DFT results

[BEEF-vdW on rescaled rev-vdW-DF2 geometries] layer of atomic N on the Si-terminated MnP-type RhSi(011) surface, axes b < a < c, 10.1 N atoms/nm² (remark: the same calculation in rev-vdW-DF2 missed its lab check on pure metals; metastable, as a structure with a displaced host atom lies over 1 eV lower): mean E_ads per N from NH3(g) with release of 3/2 H2(g), negative for exothermic adsorption = 1.43 eV
[BEEF-vdW on rescaled rev-vdW-DF2 geometries] layer of atomic N on the Mo/Si-terminated tetragonal MoSi2(110) surface, 9.3 N atoms/nm² (remark: the same calculation in rev-vdW-DF2 missed its lab check on pure metals; the layer reconstructs the surface, and other reconstructions may be lower; metastable, as a structure with another adatom moved lies lower): mean E_ads per N from NH3(g) with release of 3/2 H2(g), negative for exothermic adsorption = 0.35 eV
[r²SCAN+rVV10 on rescaled rev-vdW-DF2 geometries] a layer of atomic N on the ferromagnetic Co(0001) surface, 10.5 N atoms/nm² (remark: the same calculation in rev-vdW-DF2 missed its lab check on pure metals): mean E_ads per N from NH3(g) with release of 3/2 H2(g), negative for exothermic adsorption = 1.18 eV